r2SCAN+rVV10 gives monoclinic ordered Ba₃Sb₁.₅P₀.₅ in P2₁/c an avg. Bader vol. (Ba) of 34.5 Å^3, an avg. Bader vol. (Sb) of 65.7 Å^3 and an avg. Bader vol. (P) of 45.4 Å^3.

HSE06 hybrid DFT gives monoclinic Cs₂NiPuO₆ in C2/m a calculated direct band gap of 2.01 eV.

r2SCAN meta-GGA gives orthorhombic ScZr₂C₂ in Immm a volume of 15.7 Å^3/atom.

r2SCAN meta-GGA predicts that orthorhombic Na₂TmWO₄(PO₄) in Ibca has an effective mass of electrons along the crystallographic a axis of 2.0 m₀, an electron effective mass along b of 7.6 m₀ and an effective mass of electrons along the crystallographic c axis of 9.1 m₀.

r2SCAN shifted to the HSE06 gap predicts that Sr2Zr7O16 in R-3 has a long-wavelength refractive index of 2.04, an electronic contribution to the dielectric constant of 4.15, an index of refraction at 589 nm of 2.07, a double refraction at long wavelengths of 0.044, a birefringence at 589 nm of 0.048 and an Abbe no. of 41.

r2SCAN meta-GGA predicts that triclinic Ba₂MoO₅ in P1 has an effective mass of electrons along the crystallographic a axis of 3.2 m₀ and an electron effective mass along b of 9.4 m₀.

r2SCAN meta-GGA predicts that hexagonal ordered ZrSb₀.₅P₀.₅ in P6₃/mmc has a worst-axis resistivity scaling figure of merit ρ_0 × λ of 46.1 ×10⁻¹⁶ Ω m².

r2SCAN meta-GGA predicts that CsHgCdF6 in C2/m has an occupation n_2p per F atom of 5.7 and a centroid of the occupied F 2p PDOS (E_VBM = 0) of -2.27 eV.

HSE06 hybrid DFT gives orthorhombic RbTl₂F₃ in Pmc2₁ a calculated band gap of 3.18 eV.

r2SCAN meta-GGA gives orthorhombic ScTi₂Ir₂ in Cmcm a magnetic moment of 0.09 μB/atom.

r2SCAN meta-GGA predicts that orthorhombic Nd₂TeO₆ in P2₁2₁2₁ has an energy separation ΔE to the next valence band of 0.00 eV.

r2SCAN+rVV10 predicts that trigonal CaPuTe₂ in P3̄m1 has an occupation n_6d per Pu atom of 2.1, an occupation n_5f per Pu atom of 5.7, a mean energy of the filled plutonium 5f states measured from the Fermi level of -0.74 eV, an occupation n_5s per Te atom of 1.6, a mean energy of the filled tellurium 5s states measured from the Fermi level of -11.91 eV and an occupation n_5p per Te atom of 4.8.